Compound, System, Functional, Remark, Elastic stiffness coefficient c44 (Voigt notation) [GPa], Elastic stiffness coefficient c55 (Voigt notation) [GPa], Elastic stiffness coefficient c66 (Voigt notation) [GPa]
polar Pca2₁ phase of Hf0.5Zr0.5O2 with 6.25 cat.% Ce, "(111) film at +2% biaxial strain, one quasi-random Hf15Zr15Ce2O64 cell, single domain, axis 1 the long one and 3 along the polarization as counted from fluorite", r2SCAN meta-GGA, not checked against measurements, 80, 59, 101